DFT results

| formula | system | functional | remark | result |
|---|---|---|---|---|
| hydroxylated (0001) surface of hexagonal La₂O₃ with 10.0 OH groups per nm² | O atom (in C2H3O2; bonded to C, and to 2 La of the surface; accepting an H bond from O) of the adsorbed product of the step OH* + AcOH → OAc* + H2O, coverage 0.83 × 10¹⁴ cm⁻² | r²SCAN+rVV10 | one of several forms of this termination; the surface is metastable, as it has a lower form; the product may have lower forms | d_O-C 1.28 Å; d_min(O_ads–La_surf) 2.65 Å; maximum O–La bond distance to the substrate 2.71 Å; H···A hydrogen-bond length (accepted from O) 2.20 Å; Δz above the uppermost heavy atom of the adsorbate-free surface 0.1 Å |
| bare Co(0001) | O atom (in CO; bonded to C) of the adsorbed product of the step Mo(CO)6 → Mo(CO)5* + CO*, coverage 1.19 per nm² | r²SCAN+rVV10 | the product may have lower forms | d_O-C 1.18 Å; Δz above the uppermost heavy atom of the adsorbate-free surface 2.6 Å |
| hydroxylated (-111) face of monoclinic-phase HfO₂ bearing 2.3 terminal and 2.3 bridging OH groups per square nanometer | O atom (bonded to C and Hf; one of 2 alike) of intact adsorbed Hf(OiPr)4, coverage 0.57 × 10¹⁴ cm⁻² | r²SCAN+rVV10 | - | d_O-C 1.40 Å; d_O-Hf 1.92 Å; Δz above the uppermost heavy atom of the adsorbate-free surface 2.0 Å |
| pristine titanium (0001) substrate | O atom (in C6H5CoO; bonded to C, and to 3 Ti of the surface) of the adsorbed product of the step CoCp(CO)2 → Co(C5H5)(CO)* + CO*, coverage 0.84 × 10¹⁴ cm⁻² | r²SCAN+rVV10 | the product may have lower forms | d_O-C 1.40 Å; d_min(O_ads–Ti_surf) 2.03 Å; maximum O–Ti bond distance to the substrate 2.19 Å; Δz above the uppermost heavy atom of the adsorbate-free surface 1.2 Å |
| hydroxylated anatase TiO₂ (001) facet with 4.7 singly coordinated OH groups per nm² | O atom (in C11H18OTi; bonded to C and Ti) of the adsorbed product of the step O-H* + O-Ti(C5Me5)(OMe)2* → (O)2Ti(C5Me5)(OMe)* + MeOH (earlier: Ti(C5Me5)(OMe)3 binds at O-H and loses OMe as MeOH), coverage 0.78 × 10¹⁴ cm⁻² | r²SCAN+rVV10 | the real surface's full reconstruction is left out; the product may have lower forms | d_O-C 1.39 Å; d_O-Ti 1.77 Å; Δz above the uppermost heavy atom of the adsorbate-free surface 1.1 Å |